Computed values

AlB2P3 (P3m1), (11-20) surface, 6.8 Å film by PBE+D3 -> EA 4.69 eV
zirconium titanate (100) (C2/m), 18.2 Å film by SevenNet-0 (machine-learned potential) -> surface formation energy 0.77 J/m^2
TaSnSe$_{4}$ (P2/m) by PBE+D3(BJ) -> lowest optical-branch frequency at the BZ center (negative for an imaginary mode) 29.07 cm-1
WMoSe$_{4}$ (Pmmn), free-standing 2D crystal, 2 layers by r2SCAN+rVV10 -> EA 3.96 eV
Ga$_{2}$GeSiO$_{7}$ (010) (Cm), 12.4 Å film by PBE -> computed E$_{gap}$ 2.70 eV
WC-type NbN (P-6m2), W substituting for Nb, 1 in 18 by PET-MAD-S 1.6 (machine-learned potential) -> energy of substitution 2.15 eV
wurtzite BeO (P63mc), (11-20) surface, 8.1 Å film by PW91 -> IP 7.38 eV
La$_{2}$YH$_{6}$F$_{3}$ (R-3m) by PBEsol -> calculated density 3.735 g/cm^3, ⟨d$_{NN}$⟩ 2.244 Å, length of lattice vector a 6.988 Å, lattice parameter c 13.56 Å, average distance from La to its 8 nearest neighbors 2.353 Å, average distance from Y to its 8 nearest neighbors 2.232 Å